DFT results

r2SCAN predicts that Co on Al's site in InAl3P4 (space group P-43m) (an ordered alloy) has a nearest-neighbour Co–P distance, charge state +1 of 2.22 Å, an off-center distance of the Co dopant, charge state +1 of 0.01 Å, a nearest-neighbour Co–P distance, charge state -1 of 2.33 Å and an off-center distance of the Co dopant, charge state -1 of 0.00 Å.